Crystal; Symmetry; Case; Theory; Remark; Result
CaMg2S3 (calcium magnesium sulfide); P-3m1; neutral Cu interstitial, 24-atom cell; TASK; doubtful: the moment doesn't fit the electron count, so bands are partly filled on this k-mesh; "net spin moment of the cell 0.557 μB; largest spin moment on one atom 0.037 μB"
PbI2; P3m1; sheet, 1 layer; HSE12; -; electron affinity 3.52 eV
Ba3TiFe2O9 (barium titanium iron oxide); P-3m1; neutral Li interstitial, 30-atom cell; r2SCAN meta-GGA; -; computed gap between filled and empty levels 0.000 eV
TiVMo2N4; P-6m2; -; HSE12; -; density of states within about 0.2 eV of the Fermi level 0.263 states/eV per atom
AlGa3P3As(100) surface; Pmm2; 9.7 Å film; GGA-PBEsol; -; computed band gap 0.72 eV
intermetallic TiAu2; I4/mmm; Zr substitutional on Au, 1 in 18; r2SCAN meta-GGA; -; "density of states within about 0.4 eV of the Fermi level 0.582 states/eV per atom; spin polarisation near the Fermi level 21.13 %; net spin moment of the cell 7.962 μB; largest spin moment on one atom 0.980 μB"
W2Ta2S3Se5; P3m1; neutral missing W atom (site 2 of 2), 48-atom cell, from the pure elements; r2SCAN-L; doubtful: it includes the strain energy of another functional's geometry; defect formation energy 4.84 eV
intermetallic AgIn5(110) surface; P4/mmm; 4.6 Å film; r2SCAN+rVV10; -; work function 4.26 eV
V2Mo2S5Se3; Pm; Sb substitutional on vanadium (next to 1 S and 5 Se), 1 in 4; r2SCAN+rVV10; -; substitution energy 4.76 eV
intermetallic Zr5Ag; P4/mmm; neutral H interstitial, 24-atom cell, Ag-rich; GGA-PBEsol; -; defect formation energy -0.78 eV
CsCl-type cobalt monosilicide; Pm-3m; Ti substitutional on Co, 12.5% Ti; r2SCAN meta-GGA; doubtful; "lattice constant a 2.801 Å; mean distance from the doped site to its 8 nearest neighbours 2.465 Å; change in volume per atom 4.211 %"
KTlO; C2/m; (010) surface, 3.6 Å film; HSE06 hybrid DFT; -; electron affinity 2.12 eV
intermetallic HfTa5W6; C2/m; neutral N interstitial, 24-atom cell; optB88-vdW; -; density of states within about 0.4 eV of the Fermi level 0.697 states/eV per atom
intermetallic K8Na3Tl13; R-3m; -; optB88-vdW; -; density of states within about 0.4 eV of the Fermi level 0.474 states/eV per atom
Mo3VS6Se2; P3m1; neutral S-on-Se antisite (site 1 of 2), 36-atom cell, from the pure elements; DFT-LDA; doubtful: it includes the strain energy of another functional's geometry; defect formation energy -0.62 eV
intermetallic MgScCu2; P6_3/mmc; -; GGA-PBEsol; without LO-TO splitting; top optical phonon 303 cm⁻¹